Calculated properties

Task: estimate the r2SCAN+rVV10 result for a surface N atom (bonded to 5 Ti, and to Ti of the adsorbate; level with the adsorbate-free surface's top heavy atom) beside the adsorbed product of the step Ti(OiPr)4 → Ti(OiPr)3* + OiPr* on clean (100) surface of TiN (adsorbed at an areal density of 0.86/nm²) (remark: not fully relaxed in its magnetic state; the product may have lower forms).
Answer: shortest N-Ti bond distance 2.04 angstrom, largest bonded N–Ti distance 2.20 angstrom and substrate–adsorbate bond distance d(N–Ti) 1.95 angstrom